Computed values

formula; case; theory; remark; result
a-SiO2 surface, OH coverage 4.1 nm⁻²; reaction OH* + CF3COOH → O2CCF3* + H2O (surface group's replacement), surface cell area 1.45 nm²; r2SCAN+rVV10; "not checked against measurements; one patch of a glass that a learned potential made"; "activation barrier from the adsorbed state 1.10 eV; transition state energy with respect to the isolated reactants 0.07 eV; Ea,rev (from adsorbed products) 0.55 eV"
Si(100)-(2×1), with one Cl on each dimer atom; "etch step Cl2(g) → Cl (held as an anion, near the surface but with no covalent bond to it) + Cl (on the site's own Si and its neighbour Si), with the surface's Si-Si (the named bond) parted (the first reaction of Cl2 near the Si-Si dimer bond of (*Ge)(*Si)(*SiCl)SiCl; Ge in place of one of the site's Si neighbours), 1.18 nm² cell"; HSE06-D3(BJ)//r2SCAN+rVV10; "r2SCAN+rVV10 missed its lab check on barriers; another bond may react more easily"; "intrinsic activation energy (relative to the adsorbed reactant) 0.79 eV; TS energy relative to separated reactants 0.59 eV; Ea,rev 0.62 eV; effective activation energy Ea,eff (largest uphill climb from any state to a later one) 0.79 eV"